{"compound": "Y3InO6", "space_group": "No. 36", "system": "temperature: 300, mass of: In, mass: 27.0", "method": "Boltzmann equation in r2SCAN, with In's mass set to 27", "orientation-averaged phonon thermal conductivity at 300 K from the Boltzmann transport equation using r²SCAN and a modified mass for one element [W/m·K]": 4.44, "phonon thermal conductivity κph in the highest-κ direction at 300 K, from the Boltzmann equation with r2SCAN and a modified mass for one element [W/m·K]": 5.89, "lowest directional κL at 300 K (r2SCAN, phonon BTE, mass of one element altered) [W/m·K]": 3.61, "lattice thermal conductivity anisotropy κ_max/κ_min at 300 K with one element's mass changed (BTE, r2SCAN)": 1.63, "direction-averaged κL at 300 K without isotope scattering (r2SCAN phonon BTE, modified atomic mass for one element) [W/m·K]": 4.44, "mean phonon Γ/ω at 300 K (r2SCAN BTE, atomic mass of one species altered) [%]": 2.10}
{"compound": "orthorhombic ErMnO3", "method": "r2SCAN+U", "remark": "4f moments left out", "total magnetic moment per atom [μB per atom]": 0.80}